Crystal	Space group	System	Functional	Remark	Result
IrI3	Fddd	-	rev-vdW-DF2	-	energy difference E(C2/m) − E(this phase) 0.002 eV atom⁻¹
adsorbate-free W(100)	-	one impact of a neutral 25 eV He atom, incident along the normal, on a line that passes 0.35 Å from W 1.5 Å below the top and 1.87 Å from W 3.1 Å below the top, slab at 0 K, at the moment of the greatest force on the projectile	DFT (r2SCAN)	not checked against measurements; one trajectory, not a mean	E_pot relative to the resting slab plus the isolated projectile 21.66 eV
gaseous InCl(NMe2)	-	name: chloro(dimethylamido)indium	r2SCAN-D4//ωB97X-D3(BJ)	not checked against measurements	IP_vert 8.16 eV; adiabatic ionization energy (cation is a weakly bound complex of fragments) 5.59 eV; vertical electron affinity EA_v 1.63 eV; EA_ad 2.41 eV; negative-ion vertical detachment energy 2.80 eV
low-density a-InGaZnO₄ model with ρ = 5.53 g·cm⁻³	-	O atom (bonded to 1 In, 1 Ga and 2 Zn; to 1 In, 1 Ga and 1 Zn without the defect; 2.87 Å from the defect) at an O vacancy holding one H (charge -1; as H on metal; the missing O was bonded to 2 In, 1 Ga and 1 Zn; nearest metals Zn at 1.6 Å, In at 2.0 Å, In at 2.7 Å, Ga at 3.3 Å and Zn at 3.4 Å)	DFT (r2SCAN)	not checked against measurements; a learned potential made the glass; metals trap two of the electrons, and in HSE06 such forms are almost never as stable as charge +1; includes a lasting rearrangement of the glass; without the cell's charged background, about 0.2 eV higher per unit of positive charge; with the core hole its sign may differ	O 1s binding energy shift in the initial-state approximation, relative to the O mean in the pristine film 0.13 eV; ΔE_B(O 1s, initial state) with respect to the same site in the defect-free cell 0.34 eV
polar orthorhombic (Pca21) ZrO2 with Ge on 6.25% of the cation sites	-	clamped to the polar phase's (001) plane at +3% biaxial strain, in its own lowest orientation, one quasi-random Zr30Ge2O64 cell	DFT-PBEsol	not checked against measurements	energy difference ΔE w.r.t. the monoclinic (m) film 75.5 meV per formula unit
deposition of NiSi₂(s) from Ni(PF₃)₄(g) and 2 SiH₂I₂(g), releasing 4 PF₃(g) and 4 HI(g)	-	-	rev-vdW-DF2	this method missed its lab check, putting depositions too far uphill	reaction energy (electronic) 3.14 eV; Δ_rG at 200 °C, p_i = 1 bar for every gas -0.60 eV; Δ_rG at 300 °C, p_i = 1 bar for every gas -1.29 eV; Δ_rG at 400 °C, p_i = 1 bar for every gas -1.97 eV
WF₆ precursor or reactant on an unpassivated monoclinic HfO₂(001) surface	-	coverage 0.95 per nm², reacted: split into WOF5 (with O from the surface, on Hf) and F (on Hf), 1 W-F bond opened	HSE06-D3//r2SCAN+rVV10	not checked against measurements; the surface is metastable, as it has a lower form; other products may be lower	E_ads for reactive adsorption from the gas phase (negative if exothermic) -4.07 eV
isolated system of one neutral phosphorus atom and one neutral iridium atom	-	lowest-energy electronic state found	scalar-relativistic r2SCAN	-	E(HOMO) at a distance of 0.25 Å -4.66 eV; E(HOMO) at a distance of 0.3 Å -4.15 eV; E(HOMO) at a distance of 0.35 Å -4.48 eV; E(HOMO) at a distance of 0.4 Å -5.30 eV; E(HOMO) at a distance of 0.45 Å -5.46 eV; E(HOMO) at a distance of 0.5 Å -5.82 eV